Relaxed structures from a DFT study of Te on Sb's site at the Sb core of the 90° Shockley partial in AlSb (F-43m)

They can include metastable forms and reference structures, such as a clean host or a free molecule. Learned potentials proposed many of the starting structures, and made any amorphous part.

The defect in the dipole's cell (Al288Sb287Te, net moment 1 μB), relaxed in r2SCAN:
576
Lattice="21.3824 -21.4636 0.0156 23.9224 21.4636 -0.0279 0 0 17.4789" pbc="T T T"
Al 24.746 -17.435 0.015
Sb 24.634 -14.758 0.01
Sb 17.07 -14.744 0.009
Al 19.6 -13.85 0.012
Al 27.121 -13.82 0.006
Sb 11.955 -11.181 0.02
Sb 19.562 -11.169 0.011
Sb 27.088 -11.156 0.006
Al 22.089 -10.28 0.01
Sb 22.123 -7.602 0.013
Sb 29.616 -7.622 0.013
Al 32.121 -6.757 0.037
Al 9.372 -6.668 0.017
Al 17.092 -6.692 0.003
Al 24.644 -6.701 0.013
Sb 32.192 -4.087 0.028
Sb 9.278 -3.989 0.019
Sb 17.223 -4.016 0
Sb 24.775 -4.025 0.01
Al 4.176 -3.12 0.011
Al 19.789 -3.128 0.007
Al 27.295 -3.108 0.008
Sb 20.157 -0.467 0.003
Al 1.236 0.454 0.022
Al 22.681 0.46 -0.006
Sb 23.025 3.124 0.006
Sb 30.663 3.092 -0.009
Sb 38.586 3.088 0.006
Sb 15.634 3.262 -0.004
Al 25.562 4.036 0.007
Al 41.109 4.04 -0.013
Al 18.127 4.077 0.007
Sb 33.32 6.628 0.025
Sb 18.204 6.732 0.009
Sb 25.687 6.712 0.006
Al 20.704 7.613 0.004
Al 28.224 7.6 0.01
Al 35.862 7.569 -0.004
Sb 13.212 10.259 -0.016
Sb 20.729 10.28 0.005
Sb 28.265 10.281 0.002
Al 15.721 11.115 0.025
Al 23.232 11.185 -0.004
Al 30.799 11.174 0.012
Sb 23.191 13.861 -0.011
Sb 30.772 13.86 -0.005
Al 18.189 14.673 -0.014
Al 25.701 14.76 -0.012
Sb 25.584 17.436 -0.024
Al 20.548 18.313 -0.024
Sb 3.786 -0.453 0.092
Al 8.661 0.43 0.063
Al 33.279 3.914 0.07
Sb 15.697 13.774 0.067
Al 34.705 -3.267 0.191
Al 15.093 0.673 0.323
Sb 35.216 -0.659 0.67
Al 12.73 0.662 1.405
Sb 37.864 -0.658 1.917
Sb 13.323 -3.892 2.021
Al 13.262 -6.597 2.118
Sb 31.293 -0.489 2.132
Sb 11.938 3.172 2.06
Al 7.066 4.075 2.141
Al 9.474 7.629 2.123
Sb 18.488 -18.321 2.188
Al 21.002 -17.419 2.196
Sb 20.873 -14.746 2.194
Sb 28.364 -14.726 2.172
Al 15.752 -13.889 2.194
Al 23.386 -13.856 2.193
Sb 15.748 -11.186 2.188
Sb 23.343 -11.181 2.191
Sb 30.827 -11.181 2.172
Al 33.346 -10.363 2.185
Al 18.289 -10.28 2.197
Al 25.85 -10.277 2.195
Al 10.694 -10.234 2.208
Sb 33.338 -7.715 2.192
Sb 18.329 -7.591 2.205
Sb 25.878 -7.605 2.194
Sb 10.708 -7.52 2.198
Al 20.872 -6.704 2.2
Al 28.387 -6.719 2.192
Sb 5.494 -3.995 2.204
Sb 21.007 -4.024 2.207
Sb 28.488 -4.044 2.188
Al 38.256 -3.295 2.176
Al 30.995 -3.162 2.206
Al 15.969 -3.068 2.165
Al 23.548 -3.114 2.195
Al 8.021 -3.041 2.243
Sb 23.86 -0.445 2.201
Al 19.039 0.441 2.226
Al 26.401 0.474 2.162
Al 42.814 0.479 2.152
Sb 4.606 3.115 2.182
Sb 19.295 3.114 2.194
Sb 26.822 3.132 2.19
Al 37.177 3.893 2.185
Al 21.803 4.025 2.196
Al 29.403 4.003 2.191
Al 14.383 4.15 2.152
Sb 37.13 6.613 2.174
Sb 21.927 6.7 2.191
Sb 29.499 6.691 2.192
Sb 14.45 6.794 2.185
Al 16.964 7.602 2.193
Al 24.44 7.613 2.191
Al 32.059 7.556 2.219
Sb 16.976 10.258 2.205
Sb 24.484 10.291 2.185
Sb 32.092 10.266 2.195
Al 19.472 11.157 2.189
Al 27.005 11.193 2.186
Sb 19.433 13.825 2.184
Sb 26.981 13.875 2.177
Al 21.925 14.739 2.175
Al 29.506 14.785 2.182
Sb 21.803 17.411 2.16
Al 24.293 18.327 2.159
Sb 23.944 21 2.171
Al 35.832 -6.859 2.289
Sb 16.545 -0.448 2.26
Al 5.107 0.459 2.252
Sb 34.526 3.029 2.306
Sb 35.794 -4.209 2.396
Sb 7.707 -0.368 2.413
Al 33.757 0.452 2.604
Sb 12.771 -0.405 3.937
Al 38.918 0.456 4.205
Sb 14.506 -7.52 4.34
Al 12.165 -3.002 4.266
Sb 41.502 -0.46 4.265
Al 30.09 0.457 4.285
Sb 15.55 3.113 4.317
Sb 38.563 3.113 4.348
Al 41.106 4.03 4.337
Al 10.737 4.117 4.269
Sb 10.72 6.774 4.296
Sb 25.564 17.421 4.347
Al 20.55 18.335 4.335
Sb 22.256 -18.334 4.38
Al 24.756 -17.434 4.384
Sb 17.067 -14.755 4.373
Sb 24.629 -14.763 4.378
Al 19.598 -13.859 4.376
Al 27.128 -13.868 4.373
Sb 11.959 -11.186 4.386
Sb 19.565 -11.18 4.376
Sb 27.075 -11.201 4.374
Al 22.091 -10.288 4.376
Al 29.577 -10.33 4.361
Al 14.487 -10.23 4.364
Sb 29.572 -7.676 4.371
Sb 22.129 -7.61 4.377
Al 32.089 -6.892 4.374
Al 17.07 -6.658 4.388
Al 24.647 -6.702 4.376
Al 9.454 -6.543 4.388
Sb 32.085 -4.258 4.363
Sb 39.485 -4.101 4.386
Sb 17.168 -3.97 4.4
Sb 24.776 -4.028 4.375
Sb 9.483 -3.811 4.393
Al 4.148 -3.133 4.378
Al 19.759 -3.109 4.392
Al 27.294 -3.121 4.37
Sb 3.783 -0.462 4.376
Sb 27.579 -0.451 4.356
Al 15.269 0.425 4.417
Al 1.26 0.462 4.356
Al 22.68 0.459 4.42
Sb 23.036 3.125 4.381
Sb 30.658 3.092 4.4
Sb 8.241 3.256 4.359
Al 18.053 4.002 4.37
Al 25.572 4.039 4.374
Sb 33.32 6.639 4.433
Sb 18.17 6.676 4.375
Sb 25.701 6.72 4.373
Al 13.214 7.64 4.368
Al 20.675 7.579 4.373
Al 28.238 7.616 4.372
Al 35.87 7.564 4.368
Sb 13.208 10.289 4.375
Sb 20.713 10.252 4.369
Sb 28.292 10.307 4.367
Al 15.729 11.102 4.396
Al 23.216 11.169 4.369
Al 30.829 11.222 4.37
Sb 15.716 13.751 4.43
Sb 23.18 13.845 4.361
Sb 30.84 13.929 4.36
Al 18.187 14.693 4.376
Al 25.689 14.746 4.359
Sb 20.131 -0.447 4.471
Al 33.285 3.932 4.493
Al 34.509 -3.306 4.571
Al 8.824 0.666 4.698
Sb 34.003 -0.685 5.089
Al 11.183 0.653 5.784
Sb 31.368 -0.664 6.334
Sb 37.924 -0.507 6.442
Sb 11.911 3.168 6.437
Sb 15.771 -11.151 6.545
Sb 30.83 -11.184 6.544
Al 13.258 -6.598 6.546
Sb 13.312 -3.89 6.54
Al 30.955 -3.291 6.536
Al 38.226 -3.188 6.547
Al 42.778 0.461 6.46
Al 14.403 4.039 6.516
Sb 14.434 6.709 6.537
Al 9.481 7.619 6.498
Sb 19.442 13.799 6.546
Sb 26.969 13.856 6.543
Al 21.924 14.746 6.542
Al 29.493 14.757 6.54
Sb 21.804 17.424 6.525
Al 24.296 18.338 6.53
Sb 23.956 21.015 6.508
Sb 18.463 -18.333 6.553
Al 20.985 -17.433 6.563
Sb 20.861 -14.757 6.565
Sb 28.362 -14.719 6.574
Al 23.377 -13.867 6.565
Al 15.799 -13.84 6.558
Sb 23.332 -11.191 6.564
Al 18.31 -10.268 6.559
Al 25.84 -10.293 6.556
Al 33.339 -10.333 6.575
Al 10.696 -10.236 6.57
Sb 33.334 -7.682 6.581
Sb 18.35 -7.588 6.556
Sb 25.86 -7.623 6.562
Sb 10.708 -7.524 6.569
Al 35.843 -6.857 6.621
Al 28.371 -6.757 6.555
Al 20.89 -6.702 6.562
Sb 28.445 -4.092 6.563
Sb 5.468 -4.031 6.554
Sb 21.029 -4.028 6.561
Al 7.982 -3.066 6.558
Al 23.572 -3.116 6.567
Al 15.925 -3.036 6.607
Sb 23.93 -0.453 6.581
Al 4.894 0.449 6.603
Al 18.819 0.451 6.638
Al 26.453 0.482 6.564
Sb 4.601 3.126 6.558
Sb 19.267 3.108 6.562
Sb 26.816 3.144 6.566
Al 21.789 4.014 6.559
Al 29.381 4.027 6.563
Al 37.279 4.016 6.569
Al 7.07 4.084 6.572
Sb 21.918 6.693 6.558
Sb 29.493 6.71 6.565
Sb 37.193 6.702 6.551
Al 16.942 7.57 6.56
Al 24.436 7.601 6.556
Al 32.042 7.597 6.59
Sb 16.969 10.23 6.575
Sb 24.479 10.279 6.553
Sb 32.085 10.294 6.563
Al 19.469 11.133 6.554
Al 27.002 11.176 6.552
Sb 35.813 -4.206 6.676
Sb 7.38 -0.445 6.656
Sb 34.74 3.087 6.675
Sb 16.21 -0.364 6.779
Al 35.487 0.5 6.941
Sb 11.151 -0.432 8.297
Al 11.795 -3.03 8.626
Al 39.149 0.44 8.598
Al 10.748 4.102 8.635
Sb 17.071 -14.744 8.748
Al 27.122 -13.82 8.745
Sb 27.088 -11.155 8.744
Al 14.499 -10.26 8.735
Al 29.6 -10.289 8.727
Sb 14.541 -7.567 8.708
Sb 29.618 -7.619 8.74
Al 17.096 -6.689 8.744
Al 24.653 -6.697 8.75
Sb 39.476 -4.13 8.708
Sb 17.227 -4.013 8.74
Al 19.794 -3.125 8.749
Al 27.323 -3.107 8.749
Sb 20.167 -0.464 8.748
Sb 41.656 -0.468 8.68
Sb 27.767 -0.449 8.685
Al 30.363 0.447 8.656
Al 22.695 0.46 8.743
Sb 8.305 3.12 8.725
Sb 23.027 3.125 8.747
Sb 30.699 3.108 8.722
Sb 38.587 3.085 8.742
Sb 15.633 3.263 8.736
Al 41.111 4.039 8.725
Al 18.124 4.08 8.748
Sb 18.202 6.735 8.749
Sb 25.688 6.713 8.747
Sb 10.712 6.757 8.681
Al 13.216 7.604 8.721
Al 20.702 7.615 8.744
Al 35.873 7.581 8.736
Sb 13.21 10.26 8.733
Sb 20.727 10.282 8.744
Sb 28.267 10.28 8.743
Al 23.231 11.187 8.737
Sb 23.19 13.863 8.729
Sb 30.772 13.861 8.735
Al 18.19 14.672 8.722
Al 25.701 14.761 8.728
Sb 25.583 17.437 8.717
Al 20.548 18.315 8.713
Sb 22.246 -18.338 8.75
Al 24.745 -17.435 8.754
Sb 24.634 -14.757 8.75
Al 19.601 -13.849 8.752
Sb 11.959 -11.173 8.759
Sb 19.565 -11.168 8.751
Al 22.092 -10.278 8.75
Sb 22.13 -7.598 8.754
Al 32.126 -6.761 8.753
Al 9.372 -6.668 8.757
Sb 32.207 -4.085 8.759
Sb 9.277 -3.989 8.759
Sb 24.794 -4.017 8.759
Al 4.176 -3.12 8.751
Sb 3.784 -0.453 8.832
Al 8.661 0.43 8.804
Al 1.233 0.453 8.762
Al 25.564 4.037 8.75
Al 33.306 3.952 8.81
Sb 33.327 6.655 8.764
Al 28.226 7.598 8.752
Al 15.724 11.101 8.758
Al 30.8 11.175 8.753
Sb 15.704 13.757 8.785
Al 34.727 -3.277 8.902
Al 15.09 0.675 9.064
Sb 35.266 -0.671 9.367
Al 12.727 0.662 10.147
Sb 37.878 -0.664 10.665
Sb 13.323 -3.891 10.76
Sb 11.937 3.172 10.8
Sb 18.486 -18.321 10.929
Al 21.001 -17.419 10.936
Sb 20.874 -14.745 10.934
Sb 28.365 -14.723 10.912
Al 15.757 -13.884 10.934
Al 23.388 -13.854 10.933
Sb 15.752 -11.182 10.928
Sb 23.347 -11.177 10.932
Sb 30.825 -11.176 10.91
Al 33.34 -10.355 10.932
Al 18.293 -10.276 10.937
Al 25.855 -10.274 10.933
Al 10.696 -10.233 10.949
Sb 33.337 -7.694 10.928
Sb 18.335 -7.587 10.945
Sb 25.884 -7.599 10.934
Sb 10.709 -7.519 10.938
Al 20.879 -6.7 10.939
Al 28.396 -6.718 10.918
Al 13.262 -6.596 10.858
Sb 5.494 -3.995 10.944
Sb 21.016 -4.019 10.947
Sb 28.507 -4.039 10.949
Al 38.265 -3.301 10.915
Al 15.968 -3.067 10.903
Al 23.56 -3.107 10.936
Al 30.995 -3.119 10.89
Sb 31.373 -0.468 10.931
Sb 23.923 -0.442 10.925
Al 26.491 0.465 10.885
Al 42.798 0.476 10.886
Sb 4.607 3.116 10.921
Sb 19.295 3.117 10.933
Sb 26.839 3.13 10.923
Al 37.187 3.902 10.923
Al 21.803 4.027 10.935
Al 29.42 3.992 10.937
Al 7.066 4.078 10.881
Al 14.382 4.149 10.893
Sb 37.137 6.62 10.914
Sb 21.926 6.702 10.929
Sb 29.507 6.683 10.929
Sb 14.45 6.792 10.927
Al 9.474 7.632 10.864
Al 16.965 7.602 10.935
Al 24.44 7.613 10.931
Sb 16.977 10.258 10.945
Sb 24.483 10.292 10.925
Sb 32.093 10.269 10.937
Al 19.473 11.157 10.928
Al 27.005 11.193 10.925
Sb 19.432 13.826 10.922
Sb 26.98 13.875 10.917
Al 21.924 14.741 10.915
Al 29.506 14.785 10.923
Sb 21.801 17.414 10.9
Al 24.29 18.33 10.899
Sb 23.933 21.002 10.908
Al 35.854 -6.901 11.013
Al 8.02 -3.041 10.982
Sb 16.545 -0.447 10.998
Al 19.038 0.443 10.963
Al 5.106 0.46 10.991
Sb 34.543 3.055 11.035
Al 32.063 7.561 10.965
Sb 35.811 -4.261 11.09
Sb 7.707 -0.367 11.153
Al 33.877 0.46 11.302
Sb 12.77 -0.406 12.677
Al 12.164 -3.003 13.005
Sb 41.497 -0.459 13.008
Al 38.91 0.453 12.965
Al 10.736 4.118 13.009
Sb 10.72 6.776 13.036
Sb 22.257 -18.331 13.119
Al 24.758 -17.429 13.123
Sb 17.067 -14.757 13.113
Sb 24.634 -14.756 13.118
Al 19.598 -13.859 13.117
Al 27.133 -13.857 13.113
Sb 11.96 -11.187 13.126
Sb 19.567 -11.179 13.116
Sb 27.084 -11.185 13.115
Al 22.093 -10.285 13.116
Al 29.59 -10.315 13.103
Al 14.487 -10.23 13.104
Sb 22.134 -7.607 13.117
Sb 29.572 -7.645 13.117
Sb 14.506 -7.52 13.079
Al 32.1 -6.918 13.127
Al 17.07 -6.657 13.126
Al 24.653 -6.697 13.117
Al 9.453 -6.544 13.128
Te 32.123 -4.193 13.137
Sb 39.482 -4.104 13.132
Sb 17.168 -3.969 13.137
Sb 24.785 -4.022 13.116
Sb 9.482 -3.811 13.132
Al 4.147 -3.132 13.117
Al 19.758 -3.106 13.126
Al 27.301 -3.101 13.125
Sb 3.779 -0.461 13.114
Sb 27.632 -0.442 13.106
Al 30.17 0.428 13.142
Al 1.255 0.464 13.092
Al 22.699 0.458 13.136
Sb 15.551 3.111 13.056
Sb 23.041 3.125 13.115
Sb 30.666 3.084 13.147
Sb 38.559 3.112 13.091
Sb 8.241 3.257 13.099
Al 18.053 4.004 13.109
Al 25.579 4.033 13.109
Al 41.102 4.028 13.079
Sb 18.17 6.678 13.117
Sb 25.704 6.715 13.108
Al 13.214 7.641 13.108
Al 20.675 7.58 13.112
Al 28.241 7.613 13.108
Al 35.871 7.562 13.109
Sb 13.21 10.292 13.114
Sb 20.713 10.253 13.108
Sb 28.292 10.304 13.104
Al 15.733 11.099 13.139
Al 23.216 11.17 13.109
Al 30.83 11.221 13.112
Sb 23.179 13.846 13.1
Sb 30.84 13.928 13.1
Al 18.192 14.692 13.117
Al 25.688 14.747 13.098
Sb 25.563 17.422 13.086
Al 20.547 18.337 13.076
Sb 20.145 -0.446 13.198
Al 15.269 0.424 13.155
Al 33.287 3.922 13.235
Sb 33.324 6.632 13.174
Sb 15.721 13.748 13.175
Al 34.659 -3.264 13.264
Al 8.825 0.667 13.437
Sb 34.233 -0.697 13.659
Al 11.183 0.653 14.523
Sb 31.485 -0.551 15.227
Sb 37.956 -0.504 15.223
Al 42.778 0.461 15.203
Sb 11.912 3.168 15.176
Al 9.482 7.622 15.237
Sb 23.957 21.016 15.247
Sb 18.462 -18.333 15.295
Al 20.984 -17.433 15.302
Sb 20.863 -14.756 15.305
Sb 28.364 -14.715 15.313
Al 23.379 -13.864 15.305
Al 15.793 -13.846 15.298
Sb 15.768 -11.156 15.284
Sb 23.336 -11.187 15.304
Sb 30.831 -11.178 15.286
Al 18.307 -10.271 15.298
Al 25.845 -10.285 15.298
Al 33.338 -10.326 15.31
Al 10.695 -10.239 15.31
Sb 33.341 -7.664 15.337
Sb 18.347 -7.591 15.294
Sb 25.867 -7.613 15.304
Sb 10.707 -7.526 15.309
Al 20.887 -6.704 15.3
Al 28.378 -6.74 15.317
Al 13.257 -6.599 15.285
Sb 28.473 -4.075 15.301
Sb 5.468 -4.03 15.292
Sb 21.021 -4.029 15.296
Sb 13.312 -3.891 15.279
Al 38.226 -3.184 15.294
Al 7.981 -3.065 15.297
Al 23.562 -3.116 15.301
Al 15.924 -3.036 15.344
Sb 23.919 -0.453 15.308
Al 4.894 0.45 15.341
Al 26.439 0.48 15.295
Sb 4.602 3.127 15.297
Sb 19.268 3.107 15.298
Sb 26.817 3.141 15.303
Al 14.404 4.037 15.253
Al 21.791 4.011 15.294
Al 29.382 4.029 15.305
Al 37.262 4.002 15.312
Al 7.071 4.086 15.311
Sb 14.436 6.707 15.274
Sb 21.92 6.691 15.296
Sb 29.491 6.711 15.302
Sb 37.187 6.69 15.292
Al 16.943 7.573 15.303
Al 24.438 7.598 15.292
Al 32.043 7.589 15.33
Sb 16.969 10.235 15.322
Sb 24.48 10.277 15.29
Sb 32.086 10.288 15.304
Al 19.47 11.133 15.294
Al 27.002 11.175 15.289
Sb 19.442 13.799 15.289
Sb 26.969 13.855 15.28
Al 21.924 14.746 15.282
Al 29.492 14.758 15.279
Sb 21.803 17.425 15.265
Al 24.295 18.339 15.27
Al 35.857 -6.851 15.368
Sb 35.804 -4.203 15.437
Al 30.938 -3.125 15.372
Sb 7.38 -0.445 15.393
Al 18.824 0.449 15.367
Sb 34.728 3.051 15.416
Sb 16.214 -0.365 15.514
Al 35.496 0.463 15.669
Sb 11.151 -0.432 17.036
Sb 14.538 -7.571 17.447
Al 11.795 -3.03 17.366
Sb 41.673 -0.469 17.432
Al 30.21 0.435 17.377
Al 39.175 0.451 17.361
Al 10.749 4.102 17.373
Sb 10.713 6.757 17.419
Sb 22.246 -18.338 17.489
Al 14.494 -10.265 17.474
Al 29.599 -10.289 17.473
Sb 39.475 -4.13 17.453
Sb 27.648 -0.446 17.469
Sb 8.306 3.12 17.463
Al 13.218 7.603 17.455
